At the transition-state theory on HSE06-D3(BJ)//r2SCAN+rVV10 level, isopropanol adsorbed on methylated amorphous SiO2 (a model of SiOCH), with 2.8 Si-CH3 and 1.4 OH per nm² (1.45 nm² cell, gas at 10 Pa) (remark: not checked against measurements; one patch of a glass that a learned potential made; the slab may have a lower form) shows a log10 of the fractional coverage of physisorbed or chemisorbed intact molecules in equilibrium with the gas at 250 °C, not counting reactions of -5.4.